[SevenNet-0 (machine-learned potential)] Ba2ZrSnO6 [Fm-3m], neutral Zr vacancy, 40-atom cell, from the pure elements: E_f = 15.01 eV
[DFT (LDA)] Ca2Au2Pb intermetallic [P4/mbm], Cd replacing Pb, 1 in 6: average DOS within approximately ±0.4 eV of the Fermi level = 0.437 states/eV per atom
[DFT (LDA)] α-cristobalite SiO2 [P41212], (001) facet, 8.7 Å film: electron affinity = 3.97 eV [experiment: SiO2 (amorphous): electron affinity 0.9 eV (298 K)]
[DFT-HSE06] Na3LiAgCl3Br2 [Imm2], (100) surface, 7.9 Å film: computed bandgap = 3.97 eV
[PW91] LiCu3 intermetallic [I4/mmm], neutral Cu vacancy (site 2 of 2), 32-atom cell: average DOS within approximately ±0.4 eV of the Fermi level = 0.323 states/eV per atom
[DFT (LDA)] Ge5SSe2Te2 [Cm], (010) surface, 4.0 Å film: electron affinity = 3.78 eV
[DFT (LDA)] CdSiCTe [R3m]: average DOS within approximately ±0.4 eV of the Fermi level = 0.190 states/eV per atom
[rVV10] BN [P-6m2], ultrathin sheet, 1 layer: ionisation energy = 5.85 eV
[DFT-r2SCAN] lead zirconium titanium oxide Pb2ZrTiO6 [P4mm], N replacing O (next to 1 Ti), 16.7% N: net spin magnetization integrated over the cell = 1 μ_B, maximum site-projected spin moment = 0.580 μ_B
[DFT-PBEsol] Ga3P2As [Cm]: shortest interatomic contact = 2.341 Å
[DFT-PBEsol] Hf2Pt2SeS7, ultrathin sheet: E_mix (reference: HfPtSe4 and HfPtS4 sheets of the same type) = -17.00 meV per atom
[HSE06+D3(BJ)] Ca8Bi4SO [Cmmm]: computed bandgap = 1.43 eV
[DFT (LDA)] gallium aluminum phosphide GaAlP2 [R3m], neutral Al-on-Ga antisite, 28-atom cell, from the pure elements (remark: doubtful: it includes the strain energy of another functional's geometry): E_f = -0.45 eV
[DFT-PBEsol] RuNiAl2 intermetallic [P4/mmm], under -3% of biaxial strain in the (001) plane: cell length a = 2.882 Å, lattice parameter c = 5.823 Å
[DFT (LDA)] Hf4Se3S5 [Cm], ultrathin sheet, 2 layers: electron affinity = 5.54 eV
[PET-MAD-S 1.6 (machine-learned potential)] magnesium aluminum nitride Mg3Al2N4 [C2/c], neutral Al-on-Mg antisite (6-fold site), 36-atom cell, from the pure elements: E_f = 1.02 eV